Calculated properties

clean GaAs(110) surface, Ti atom (bonded to 4 N, and to As of the surface) of intact adsorbed Ti(NMe2)4, θ = 0.74 nm⁻² / PBEsol ΔSCF on r2SCAN+rVV10 geometries (remark: its lab check passed, but had no case like this; its calibration, in a metal, may not carry over; less sure, as electrons probably drifted into a level that the hole pulls down; less sure for a transition metal in a compound) / EB(Ti 2p3/2) (adsorbate-free surface E_vac = 0, calibrated to one experimental line): 460.79 eV
the aqueous cleavage of the Ge-Si bond of GeH2(SiH3)-SiH3 (a cluster model of SiGe) by water, 6 further explicit waters, in pure water, direct path with no adduct / ωB97M-V/SMD//B3LYP-D4 (remark: this method missed its lab check; rough, as its top isn't a saddle; ωB97M-V's barriers for Ge and SiGe are far above those from measured etch rates) / Gibbs energy of activation at 25 °C taken as the largest increase from the reactants or any preceding minimum: 191.1 kJ mol⁻¹ / log₁₀(k_TST/s⁻¹) per bond (pure H₂O, 25 °C): -20.7
H_i near the o-Hf0.5Zr0.5O2(100)/a-Al2O3 interface, 1.4 Å into the orthorhombic Hf0.5Zr0.5O2 from interface 1, bonded to 1 O + 1 Zr at charge +1, bonded to 2 Hf + 1 Zr at charge -2 / HSE06 (remark: one site in one model; this method missed its lab check; includes rebonding) / mass-weighted displacement ΔQ between charge states +1 and -1: 9.8 amu^½ Å
ruthenium aluminide (RuAl) in #221, Si randomly substituted for Al, Al-site fraction 50%, overall site fraction 25.0/100 / LDA on PBEsol geometries / N(EF): 0.44 states/(eV atom)
diffusion of the pair of substitutional Ti and a vacancy on Si sites along the Σ11 (113)[1-10] symmetric tilt grain boundary in fluorite CoSi2 / RPBE (remark: not checked against measurements; a lower path may exist) / migration barrier along [1-10]: 2.65 eV / migration barrier along [33-2]: 2.88 eV / excess migration barrier over bulk for the easiest direction: 0.78 eV / migration barrier in the easiest direction minus the bulk's, plus the segregation energy: -1.68 eV
amorphous HfO2 with 6.7 F per nm², Zn atom (bonded to 2 C, and to Hf of the surface) of intact adsorbed ZnEt2, coverage 0.84 per nm² / PBEsol ΔSCF on r2SCAN+rVV10 geometries (remark: its lab check passed, but had no case like this; one small patch, and a learned potential made the glass; the surface is metastable, as it has a lower form; its calibration, in a metal, may not carry over; a bond of the surface opens) / EB(Zn 2p3/2) (adsorbate-free surface E_vac = 0, calibrated to one experimental line): 1027.57 eV
Zr at the Mo/TiN coincidence phase boundary, (110) plane of Mo against the N-terminated (111) plane of TiN, one impurity atom per 0.98 nm², near-coincidence match of 14:13 surface cells, in-plane rotation 0.8°, misfit accommodated by straining TiN 0.2% and -2.7% / RPBE (remark: the same calculation in r2SCAN missed its lab check; an idealized interface, with no sites tried inside the TiN; the fracture surfaces are metastable) / Rice-Wang strengthening energy per solute atom (positive = strengthening, negative = embrittling), solute remaining on the Mo surface: 0.23 eV
monoclinic β-Ga2O3 (C2/m) with 8.33% of the Ga atoms replaced by Mn (3.2×10²¹ cm⁻³), periodically repeated neutral dopants, site with 6 O neighbors and point symmetry m, r2SCAN lattice constants of the pristine host, no SOC / LAK on r2SCAN geometries (remark: not checked against measurements; another form is close in energy, and other methods may prefer it) / mean energy of the minority-spin Mn d level in the conduction band relative to the VBM: 4.95 eV / onset of the minority-spin Mn d-derived conduction-band states above the VBM: 4.37 eV / top of the spin-minority Mn d states lying in the conduction band relative to the valence band maximum: 6.34 eV / occupancy of the minority-spin Mn d level in the conduction band: 0.0 % / minority-spin Mn d conduction-band level weight on Mn: 81 %
amorphous oxide of Ga and Zn in the atomic ratio 5:1, O atom (bonded to 3 Ga; 3.67 Å from the defect) at an O vacancy (charge 0; the missing O was bonded to 3 Ga; nearest metals Ga at 1.5 Å, Ga at 1.6 Å, Ga at 2.8 Å, Ga at 3.1 Å and Ga at 3.7 Å) / r²SCAN (remark: such values missed their lab check; a learned potential made the glass) / ¹⁷O quadrupolar coupling constant C_Q: 4.89 MHz / asymmetry parameter of the nuclear quadrupole interaction: 0.78
amorphous Al2O3 surface at a coverage of 7.2 OH per nm², C atom (bonded to H, 2 C and Hf; one of 8 alike) of intact adsorbed Hf(MeCp)2Me(OMe), θ = 0.45 nm⁻² / PBEsol ΔSCF on r2SCAN+rVV10 geometries (remark: its lab check passed, but had no case like this; one small patch, and a learned potential made the glass; the surface is metastable, as it has a lower form; a bond of the surface opens) / EB(C 1s) (adsorbate-free surface E_vac = 0, calibrated to one experimental line): 289.45 eV
O occupying an interstitial site under the Ni-terminated (100) surface of delta-Ni2Si, axes b < a < c, 1.9 O atoms/nm², most stable site 2.15 to 4.3 Å deep / BEEF-vdW on rescaled rev-vdW-DF2 geometries (remark: the same calculation in rev-vdW-DF2 missed its lab check on pure metals) / energy relative to the adsorbed state O*: 2.83 eV
Al(CH3)3* → Al(CH3)2* + CH3* on θ-CuAl2(001) (Al-terminated) with 2.2 dmap/nm² preadsorbed, 1.83 nm² cell, dmap: 1-dimethylamino-2-propoxide / harmonic transition-state theory on r2SCAN+rVV10//rev-vdW-DF2 (remark: the same calculation in rev-vdW-DF2 missed its lab check on clean surfaces' barriers; the surface itself rearranges; the layer rearranges into a higher form than its reference, and a lower one may exist; getting through the layer probably has a higher barrier) / log10 kb (s⁻¹ per site, unit coverages) at 300 °C: 9.1
zincblende gallium(III) phosphide, nearest-neighbor N_P–Vac_Ga pair, charge -2, spin 1/2, about C1 symmetry, nucleus: P with 4 Ga at 2.36 to 2.38 Å, 3.94 Å from the atom with the most spin / HSE06 / site spin magnetisation (Voronoi-cell integration): 0.026 electrons / PAW-sphere s spin population of the atom: 0.001 electrons / l = 1 component of the spin population in the atom's PAW sphere: 0.016 electrons
amorphous In-Zn oxide (In:Zn = 5:1), In atom (bonded to 5 O at 2.04 to 2.31 Å), defect-free, quenched sample 7 / LAK on r2SCAN geometries (remark: such values missed their lab check, which had only other elements; a learned potential made the glass) / ¹¹⁵In C_Q: -263 MHz
rutile GeO2 in P42/mnm, Se on O's site / DD-RSH-CAM / zero-phonon line for hole capture in charge state 0: 2.72 eV / E_rel (h⁺ capture at q = 0): 0.97 eV / average phonon energy for hole capture in charge state 0: 69 meV / S (Huang–Rhys, lower bound) for h⁺ capture at q = 0: 14.2 / classical NMP hole-capture barrier (initial charge state 0): 0.79 eV / emission peak energy for radiative hole capture in charge state 0: 1.75 eV
thermal ALD of CuAl on Al/Cu-terminated η2-CuAl(001) (axes b < c < a) from Cu(hfac)(cod), then Al(CH3CH(CH2)CH3)3, doses: 10 Pa for 2 s then 100 Pa for 10 s, with 5 s purges, cod: 1,5-cyclooctadiene, hfac: hexafluoroacetylacetonate / a mean-field microkinetic model on r2SCAN+rVV10//rev-vdW-DF2 (worse than guessing on published processes) (remark: this model missed its lab check; the precursor already loosens a ligand as it lands; the model has no sink for the precursor's carbon, so any that stays limits growth; saturation is unsure, as dense layers rebuild the surface; the cycles deposit an excess of the co-reactant's metal, with solid Al2O3 favoured; the co-reactant alone keeps depositing its own metal; not yet steady) / net number of Al atoms deposited per unit area per cycle at 400 °C: 3.9 atoms/nm² / net number of Cu atoms deposited per unit area per cycle at 400 °C: 0.00 atoms/nm²
amorphous oxide of In and Zn in the atomic ratio 2:1, In atom (bonded to 5 O at 2.12 to 2.18 Å), quenched structure 7, no defects / r2SCAN with semicore states (remark: such values missed their lab check, which had only other elements; a learned potential made the glass) / ¹¹⁵In C_Q: 326 MHz
α-cristobalite SiO2(101) with 4.9 NH2 per nm², etch step (*O)2SiF2 + HF(g) + HF(g) → (*O)SiF3 + *OH + HF(g) (HF breaking the Si-O back bond, with a second HF as the proton's relay; once the site has reacted with 1 HF), 1.63 nm² cell / HSE06-D3(BJ)//r2SCAN+rVV10 with a CCSD(T) cluster correction (remark: not checked against measurements; the surface is metastable, as it has a lower form) / E(slab with both reactants co-adsorbed) − E(slab) − ΣE(isolated molecules): -1.23 eV / reaction energy from separated reactants to separated products: -0.16 eV / relative energy of the adsorbed product state (separated reactants = 0): -0.56 eV
ordered Hf0.5Zr0.5O2 in #7, nearest-neighbor F_O–Ga_Hf pair, polar orthorhombic phase, Hf and Zr in alternate (001) planes, charge -1, spin 1/2, on the O site with 2 Hf and 1 Zr at a mean 2.11 Å, about C1 symmetry, nucleus: O with 1 Ga at 2.00 Å and 2 Zr at 2.01 to 2.12 Å, 2.0 Å from the atom with the most spin / HSE06 (remark: this charge is never the stable one) / ¹⁷O isotropic hyperfine coupling constant: -53.4 MHz / ¹⁷O dipolar hyperfine coupling T (A∥ = a_iso + 2T): -6.03 MHz / quadrupolar coupling constant χ of oxygen-17: -2.38 MHz / nuclear quadrupole coupling asymmetry η: 0.61 / site spin magnetisation (Voronoi-cell integration): 0.045 electrons / PAW-sphere s spin population of the atom: 0.006 electrons
interstitial O near the interfaces of the HfO2/SiO2/Si(110) structure, 0.4 Å into the Si from interface 1, the upper (110) face of Si against SiO2, bonded to 2 Si at charge 0, bonded to 2 Si at charge -2, Fermi level at the VBM of Si, against O2 molecules / HISS (remark: one site in one model; its depth differs with its charge; not checked against measurements) / E^f (q = -2): 0.51 eV
Ta substituting for Al at the Σ5 (310)[001] symmetric tilt grain boundary in L1_2-Al3Sc, Al substitutional site, 2.5 Å off the boundary plane, 1 solute/1.06 nm² / r²SCAN (remark: not checked against measurements) / energy change on moving the solute from a substitutional site in bulk Al3Sc to the segregation site: -1.01 eV
reaction Rh(MeCp)* → Rh(cyclo[C(CH2)CHCHCHCH])* + H* on Rh(100) / harmonic transition-state theory on rev-vdW-DF2 (remark: this method missed its lab check on barriers; a ligand is bound by another atom than usual; an adsorbate's ring lies on the surface, and has nearly left its metal; the barrier may be too low, as DFT didn't follow the whole path) / log10 k_fwd (s⁻¹) at 200 °C: 9.2 / log10 k_fwd (s⁻¹) at 300 °C: 9.9 / log10 k_fwd (s⁻¹) at 400 °C: 10.4
uncovered (110) surface of SnO2 with the rutile structure, ordered monolayer of the phosphonic acid C8H19O3P (R-PO(OH)2 → RPO3H* + H*, R = octyl, H* on a surface anion), 4.66 molecules/nm², 2 per cell / rev-vdW-DF2 (remark: not checked against measurements; sensitive to the slab's thickness; not every molecule is bonded to the surface; a proton has passed between the heads, so the equation gives their average form) / monolayer formation energy per molecule from the uncoated substrate and the vapor (negative values favorable): -3.13 eV / energy change per unit area on reaction of the gas with the uncoated surface (negative if energy is released): -14.6 eV/nm²
hafnon (hafnium orthosilicate), nearest-neighbor Al_Si–F_O pair, charge-state-specific ground-state geometry / HSE06 (remark: not checked against measurements) / defect relaxation volume in charge state +1 at EF = E_VBM: 5.1 Å³ / V_rel (q = +1, EF = CBM): 9.0 Å³
amorphous multicomponent oxide with In, Ga and Zn cations in a mole ratio of 5:1:6, O atom (neighbours Zn at 1.96 Å (which has 4 O), Zn at 1.96 Å (4 O), Zn at 1.98 Å (3 O), In at 2.16 Å (6 O); 3.08 Å from the defect) at an O vacancy with one H 4.0 Å away (charge 0; as H on metal; the missing O was bonded to 4 Zn; the metals nearest to the vacant site are Zn at 1.7 Å, Zn at 1.9 Å, Zn at 2.0 Å, In at 2.5 Å and Zn at 3.2 Å) / r²SCAN (remark: not checked against measurements; a learned potential made the glass; it may ionize in a larger cell; this form is never the stable one in HSE06) / A_iso(¹⁷O): -36.1 MHz / ¹⁷O hyperfine coupling Axx (smallest-magnitude principal value): -28.6 MHz / intermediate-magnitude ¹⁷O A-tensor principal component: -28.9 MHz / largest-magnitude principal value of the ¹⁷O hyperfine tensor: -50.9 MHz
niobium diboride (NbB2) in #191, Vac_B[0], B chemical potential set to that of the pure element / PBEsol on rescaled r2SCAN geometries (remark: not checked against measurements; the real crystal is probably full of vacancies, unlike this ideal one) / energy of formation: 0.4 eV
gaseous Ti(NH2)Br3 / ωB97X-D3(BJ) / magnitude of the dipole moment: 3.05 D
cobalt (Co) in #225, (553) surface, miscut from (111), without reconstruction / PBEsol (remark: not checked against measurements) / γ_surf: 2.7 J/m2; vs expt.: Co (Fm-3m): mean surface energy 2.282 J/m² (high temperature, near melting point)
amorphous Ga-Zn oxide (Ga:Zn = 1:1), Zn atom (neighbours O at 1.84, 1.86 and 2.05 Å; nearest metal Zn at 2.67 Å; 2.53 Å from the defect) at an O vacancy (charge +2; the missing O was bonded to 2 Ga and 1 Zn; nearest metals Ga at 2.0 Å, Ga at 2.1 Å, Zn at 2.5 Å, Ga at 3.3 Å and Ga at 3.4 Å) / LAK on r2SCAN geometries (remark: such values missed their lab check; a learned potential made the glass; the sign means little, as η is near 1) / ⁶⁷Zn C_Q: 48.1 MHz / asymmetry parameter of the nuclear quadrupole interaction: 0.92
wurtzite aluminum nitride, nearest-neighbor O_N–Y_Al pair, in the q = -1 charge state / r²SCAN (remark: such values missed their lab check) / N 1s binding energy shift relative to defect-free bulk in the initial-state approximation (single atom 2.6 Å from the defect centre): -1.04 eV / mean initial-state N 1s binding energy shift of 2 atoms at 3.0 Å from the defect centre, relative to the pristine crystal: -0.91 eV / mean initial-state N 1s binding energy shift of 2 atoms at 3.1 Å from the defect centre, relative to the pristine crystal: -0.98 eV / N 1s binding energy shift relative to defect-free bulk in the initial-state approximation (single atom 3.3 Å from the defect centre): -0.28 eV / mean initial-state N 1s binding energy shift of 2 atoms at 3.5 Å from the defect centre, relative to the pristine crystal: -0.24 eV / N 1s binding energy shift relative to defect-free bulk in the initial-state approximation (single atom 4.5 Å from the defect centre): -0.63 eV
bare θ-TaN(0001), ending in Ta, ordered monolayer of the thiol C10H5F17S (R-SH → RS* + ½ H2, R = 1H,1H,2H,2H-perfluorodecyl) / rev-vdW-DF2 (remark: not checked against measurements; the uncoated surface has a lower, rebuilt form; a small difference, which magnifies errors) / differential reaction energy per molecule from 2.69 to 3.36 molecules/nm² (negative = favorable): -3.5 eV / differential reaction energy per molecule from 3.36 to 3.84 molecules/nm² (negative = favorable): -3.8 eV
ordered Ga0.75Al0.25P in #215, C_Ga, ordered alloy, chemical potentials referenced to the elemental phases / rev-vdW-DF2 with HSE06 band edges (remark: not checked against measurements) / defect formation enthalpy with the Fermi energy at midgap: 4.11 eV / q minimizing the formation energy E_f(q) at EF = Eg/2 above the VBM: 1 e